compound, space group, case, method, remark, result
low-density non-crystalline InGaZnO4 (mass density 5.24 g/cm³), -, "Zn atom (bonded to 4 O; 3.54 Å from the defect) at an O vacancy (charge 0; the missing O was bonded to 2 Ga and 1 Zn; nearest metals Ga at 1.6 Å, Ga at 1.7 Å, Zn at 2.6 Å, Ga at 3.3 Å and Zn at 3.5 Å)", HSE06 on r2SCAN geometries, such values missed their lab check; a learned potential made the glass, quadrupole coupling C_Q of ⁶⁷Zn 20.5 MHz
gas-phase reaction YCl2Br → YCl2 + Br, -, -, CCSD(T)//PBE0-D3(BJ), not checked against measurements, bond dissociation enthalpy at 298 K 450.6 kJ/mol
4H-SiC, P63mc, "Mg on Si's site, 4H polytype, charge -2, C3v symmetry, local vibrational mode: the 2nd highest of 4, mostly of atoms other than the defect's Mg, 2-fold degenerate, in a phonon gap", HSE06 at r2SCAN's lattice, "its lab check passed, but had no case like this", harmonic wavenumber 708 cm-1
polar o-HfO2 with 18.8% of the cations replaced by Nd and 4.69% of the O sites left vacant as compensation, -, "stress-free, one quasi-random Hf26Nd6O61 cell, single domain, axis 1 the long one and 3 along the polarization as counted from fluorite", r2SCAN+rVV10, not checked against measurements; the polar phase is strongly distorted, elastic constant C11 354 GPa; elastic constant C22 366 GPa; elastic constant C33 363 GPa; elastic constant C23 136 GPa; elastic constant C13 121 GPa; elastic constant C12 137 GPa
Re at the [-111] Σ13 (431) symmetric tilt grain boundary in bcc Mo, -, "substituting for Mo 2.9 Å from the boundary plane, one solute atom per 1.01 nm²", r²SCAN, this method missed its lab check, segregation energy from a substitutional site in bulk Mo (negative if bound) -0.08 eV
Si-Sn bond breaking by HF(aq) in SiGeSn modeled as a SiF3-SnH3 cluster, -, "3 further explicit waters, etchant at 1 mol/L, associative path", ωB97M-V/SMD//B3LYP-D4, "this method missed its lab check; no saddle was found, so a constrained structure stands in for it", electronic energy of the third transition state relative to the separated reactants (Si-O forms and H transfer) 3.4 kJ/mol
the bcc W(110) / 7 atomic planes of Ta-terminated rock-salt TaN(111) / fcc Cu(111) junction, -, "listed from the bottom up, matched at 10:9:12 surface cells, strained by up to 4.1%, each crystal's close-packed rows turned from the last one's by 0° then 29°", RPBE, the same calculation in r2SCAN missed its lab check; an idealized interface; a lower structure may exist, work of adhesion (between the lower W and the TaN) 5.71 J/m²; work of adhesion (between the TaN and the upper Cu) 3.20 J/m²
cobalt replacing ruthenium at a Σ5 (310)[001] symmetrical tilt boundary in CsCl-structured RuAl, -, 1.18 solute atoms per nm², LDA, -, magnetic moment of the Co solute 1.23 μB
β-phase Si3N4 (0001) surface functionalized with NH2 at 6.0 groups/nm² and NH at 6.0 groups/nm², -, "etch step (*N)2(*NH)Si(CF3) + HCl(g) → (*N)2(*NH)SiCl + CHF3(g) (HCl replacing CF3), 1.50 nm² cell", transition-state theory on HSE06-D3(BJ)//r2SCAN+rVV10 with a CCSD(T) cluster correction, r2SCAN+rVV10 missed its lab check on barriers, "log10 of the rate of crossing the barrier in s⁻¹ (from the gas at 1 Torr, per free site, 25 °C) -36.6; log10 of the rate of crossing the barrier in s⁻¹ (from the gas at 1 Torr, per free site, 250 °C) -19.5; log10 of the rate of crossing the barrier in s⁻¹ (from the gas at 1 Torr, per free site, 600 °C) -10.3; log10 of the rate constant of crossing the barrier in s⁻¹ (from the adsorbed state, 25 °C) -30.7; log10 of the rate constant of crossing the barrier in s⁻¹ (from the adsorbed state, 250 °C) -12.4"
"fluorinated monoclinic HfO2(001), with 7.6 bridging F per nm²", -, "surface Hf atom (bonded to 4 O and 2 F, and to Cl of the adsorbate; 1.1 Å below the adsorbate-free surface's top heavy atom) beside intact adsorbed HfCl4, coverage 0.95 per nm²", PBEsol ΔSCF on r2SCAN+rVV10 geometries, "its lab check passed, but had no case like this; one of several forms of this termination; the surface is metastable, as it has a lower form; its calibration, in a metal, may not carry over; less sure for a transition metal in a compound", "core-level Hf 4f7/2 binding energy (from the vacuum level of the adsorbate-free surface, calibrated to one measured line) 22.57 eV"
bare TiN(100), -, "inhibitor layer of pyridine (bound by pyridine → C5H4N* + ½ H2), 1.78 nm² cell", r2SCAN+rVV10, this method missed its lab check on layers' densities and losses; its electronic state is in doubt, reaction energy per added molecule (from 3.4 to 3.9 per nm²) -0.88 eV; reaction energy per added molecule (from 3.9 to 4.5 per nm²) -0.56 eV; reaction energy per added molecule (from 4.5 to 5 per nm²) -0.28 eV
InAl7N8, Cm, "As on In's site, an ordered alloy", r²SCAN, -, "distance from the As atom to its nearest neighbour, N (charge +2) 1.82 Å; displacement of the As atom from the lattice site (charge +2) 0.01 Å; distance from the As atom to its nearest neighbour, N (charge 0) 1.92 Å; displacement of the As atom from the lattice site (charge 0) 0.01 Å"